Q: What does r2SCAN give for a (110)-oriented surface of Ga2CuAu4 (space group Pbam) (film thickness 10.9 Å)?
A: The electron work function is 4.82 eV.

Q: What does HSE06 give for a (10-10)-oriented surface of NiPd5 (space group R32) (film thickness 6.7 Å) (remark: doubtful)?
A: The spin polarization near the Fermi level is -61.76 %.